DFT results

crystal; symmetry; functional; result
WSiC2; P6_3mc, #186; AM05; electronic density of states near the Fermi level (within about 0.4 eV) 0.452 states/eV per atom
Sr-La-In compound Sr2LaIn; Fm-3m, #225; RPBE; "electronic density of states near the Fermi level (within about 0.4 eV) 1.551 states/eV per atom; C11 14.31 GPa; C12 23.65 GPa; C44 17.31 GPa; highest zone-center phonon frequency of the computed cell 98.49 cm^-1"